Computed values

GaAl2P3 (Cc)
functional: r²SCAN with HSE06 band edges
p-type limit of E<sub>F</sub> − E<sub>V</sub>: -0.22 eV
depth of the n-type pinning level below E<sub>C</sub>: -0.60 eV

Ge<sub>2.222</sub>Si<sub>0.778</sub>N<sub>4</sub> (P6<sub>3</sub>/m), randomly substituted solid solution
functional: r2SCAN meta-GGA
volume: 12 Å3/atom

C<sub>0.931</sub>Si<sub>0.069</sub> (Fd-3m), randomly substituted solid solution
functional: r2SCAN meta-GGA
E<sub>f</sub>: 0.3 eV/atom

Ba<sub>2</sub>TiSe<sub>4</sub>(001) surface (P2<sub>1</sub>/m), terminated by Ba over Se, from the bulk band edges
functional: r²SCAN+rVV10
VBM depth below vacuum: 4.4 eV

Ca<sub>2</sub>NBr(0001) surface (R-3m), terminated by half a layer of Br over Ca
functional: r2SCAN meta-GGA
surface energy per unit area: 0.5 J/m²

ZnSiAs<sub>1.25</sub>P<sub>0.75</sub> (I-42d), randomly substituted solid solution
functional: r2SCAN meta-GGA
average nearest-neighbor distance d(Zn–As): 2.44 angstrom
average nearest-neighbor distance d(Zn–P): 2.38 angstrom
average nearest-neighbor distance d(Si–As): 2.35 angstrom
average nearest-neighbor distance d(Si–P): 2.28 angstrom

wurtzite AlN (P6<sub>3</sub>mc), pair made of a Sc substitutional on Al and a Ge substitutional on Al
functional: PBE0
binding energy E<sub>b</sub> for (Ge<sub>Al</sub>–Sc<sub>Al</sub>) (q = +1) formed from Ge<sub>Al</sub> (q = +1) + Sc<sub>Al</sub> (q = 0) (energy released on pairing): 0.01 eV
binding energy E<sub>b</sub> for (Ge<sub>Al</sub>–Sc<sub>Al</sub>) (q = -1) formed from Ge<sub>Al</sub> (q = -1) + Sc<sub>Al</sub> (q = 0) (energy released on pairing): 0.33 eV

Sr<sub>3</sub>Cu<sub>2</sub>Ga<sub>4</sub>(100) surface (C2/m), terminated by half a layer of Sr over Ga
functional: r2SCAN meta-GGA
direction-averaged surface stress (tensile positive): 0.5 N/m

Cs<sub>6</sub>K<sub>3</sub>AlSb<sub>4</sub>(10-12) surface (P6<sub>3</sub>/mmc), terminated by half a layer of Cs over Sb, 2 K, Cs, 2 Cs, K, Al, 2 Cs, 2 Sb and 2 Sb
functional: r²SCAN+rVV10
calculated surface band gap: 0.86 eV

BaCrF<sub>4</sub>(101) surface (I4/mcm), terminated by F over Ba, from the bulk band edges
functional: r²SCAN+U
electron affinity (EA): 0.4 eV

RbNaS (P4/nmm), hole self-trapping
functional: r²SCAN+rVV10
energy gain upon self-trapping: 0.19 eV
energy level above the valence band maximum: 0.64 eV
strain energy of the distorted lattice: 0.45 eV

Si<sub>2</sub>BP(101) surface (I-42d), terminated by half a layer of Si over P, from the bulk band edges
functional: r2SCAN meta-GGA
VBM depth below vacuum: 5.2 eV

β-Ca<sub>3</sub>Al<sub>2</sub>N<sub>4</sub>, Al-on-Ca antisite defect, 4e (0, 0.1, 0.25)
functional: r²SCAN with HSE06 band edges
full width at half maximum of the emission band at room temperature for hole capture at charge 0: 0.62 eV

WMo<sub>2</sub>O<sub>6</sub>(001) surface (P4<sub>2</sub>/mnm), terminated by Mo over 2 O, from the bulk band edges
functional: HSE06 hybrid DFT
VBM depth below vacuum: 3.5 eV

fcc Cu, migration of the Zr<sub>Cu</sub>–V<sub>Cu</sub> pair
functional: r2SCAN meta-GGA
energy barrier for three-dimensional migration: 0.86 eV
highest transition-state energy among solute hops: 0.26 eV
Q<sub>d</sub>: 1.71 eV
monovacancy formation energy: 1.18 eV
solute-vacancy binding energy (positive = attractive): 0.34 eV

BaIn<sub>2</sub>O<sub>4</sub> (P2<sub>1</sub>/m), In-on-Ba antisite defect, in the growth regime where the defect forms most readily
functional: r²SCAN with HSE06 band edges
remark: further charges may be stable
charge-state +1 formation energy (E<sub>F</sub> at the VB maximum): -0.72 eV
charge-state 0 formation energy (E<sub>F</sub> at the VB maximum): 1.96 eV
charge-state -1 formation energy (E<sub>F</sub> at the VB maximum): 4.59 eV

alpha-FeP<sub>4</sub>(010) surface, terminated by half a layer of Fe over 2 P, 2 P and Fe, from the bulk band edges
functional: HSE06 hybrid DFT
electron affinity (EA): 3.8 eV

half-Heusler MgPdSb(100) surface, terminated by half a layer of Pd over MgSb
functional: r2SCAN meta-GGA
outward shift δz of outer Pd atoms with respect to mid-slab: -0.34 angstrom

scheelite-type SrMoO4 (I41/a), C on O's site
functional: r²SCAN with HSE06 band edges
remark: further charges may be stable
zero-phonon transition energy for hole capture by the q = +1 defect: 2.93 eV
E<sub>rel</sub> (h⁺ capture at q = +1): 1.71 eV
peak emission energy E<sub>em</sub> for hole capture at charge +1 (if radiative): 1.23 eV
full width at half maximum of the emission band at room temperature for hole capture at charge +1: 0.83 eV

ZrS(001) surface (I4<sub>1</sub>md), terminated by S over Zr
functional: r2SCAN meta-GGA
WF: 4.4 eV

Ba4Nb2O9 (P63/m), Cl on O's site, site 12i at 0.11 0.36 0.61
functional: r²SCAN with HSE06 band edges
no. of unpaired e⁻ (charge +1): 0.00
no. of unpaired e⁻ (charge 0): 1
no. of unpaired e⁻ (charge -1): 0.00

AgNO<sub>3</sub> (R3c), Ag-site vacancy
functional: HSE06 hybrid DFT
remark: further charges may be stable
E(−/0) - E<sub>VBM</sub>: 0.81 eV
E<sub>CBM</sub> - E(−/0): 2.77 eV

Ba2PdAs2 (C2/m), (20-1) surface, ending in As over Ba
functional: r²SCAN+rVV10
direction-averaged surface stress (tensile positive): 0.5 N/m

CoFe2Se4 (C2/m), dilute Si solute
functional: r2SCAN meta-GGA
remark: it replaces Fe; with a chemical potential of -0.56 eV for the replaced atom
heat of solution ΔH<sub>sol</sub> from the pure element: -0.10 eV

Zr<sub>5</sub>Al<sub>3</sub>C (P6<sub>3</sub>/mcm), neutral Al-site vacancy, Al-rich limit
functional: r2SCAN meta-GGA
E<sub>f</sub> (unrelaxed): 2.59 eV
change in total magnetization: 0.0 Bohr magnetons

ZrSnF<sub>6</sub> (P2/c), Al substitutional on Zr
functional: r²SCAN+rVV10 with HSE06 band edges
remark: further charges may be stable
zero-phonon transition energy for electron capture by the q = 0 defect: 3.47 eV
lattice reorganization energy λ (e⁻ capture, initial q = 0): 1.69 eV
mean phonon energy E<sub>ph</sub> for capture of an electron by the 0 charge state: 53 meV
lower limit of the Huang-Rhys parameter for electron capture at q = 0: 31.6
classical ΔE<sub>b</sub> for nonradiative electron capture at charge 0: 0.47 eV
luminescence peak if a centre of charge 0 captures an electron radiatively: 1.78 eV

YSbSe<sub>3</sub> (P2<sub>1</sub>/m), Sb-site vacancy
functional: r²SCAN+rVV10 with HSE06 band edges
no. of unpaired e⁻ (charge -2): 1
no. of unpaired e⁻ (charge -3): 0.00

ZnZrNb2O8 (P2), Zn vacancy
functional: HSE06 hybrid DFT
E(2−/+) - E<sub>VBM</sub>: 1.37 eV
E<sub>CBM</sub> - E(2−/+): 3.48 eV

PrNi2P2 (I4/mmm), (103) surface, ending in Ni over P
functional: r2SCAN meta-GGA
WF: 3.7 eV

Cd<sub>3</sub>Zn<sub>2</sub>TeSe<sub>4</sub>(152) surface (Imm2), terminated by Cd<sub>2</sub>Se over CdZn<sub>2</sub>TeSe<sub>3</sub>, from the bulk band edges
functional: r²SCAN+rVV10
VBM depth below vacuum: 5.3 eV

Rb<sub>3</sub>Pr<sub>3</sub>P<sub>4</sub>S<sub>16</sub> (P-1), Rb-site vacancy, on the 2i (0.11, 0.19, 0.25) site
functional: r²SCAN+rVV10 with HSE06 band edges
remark: further charges may be stable; 4f levels left out
E(−/0) - E<sub>VBM</sub>: 0.84 eV
E<sub>CBM</sub> - E(−/0): 2.43 eV

Mg<sub>2</sub>HgCdS<sub>4</sub> (I-42m), Cd-on-Hg antisite defect, in the growth regime where the defect forms most readily
functional: r²SCAN with HSE06 band edges
charge-state +2 formation energy (E<sub>F</sub> at the VB maximum): 0.37 eV
charge-state 0 formation energy (E<sub>F</sub> at the VB maximum): -0.08 eV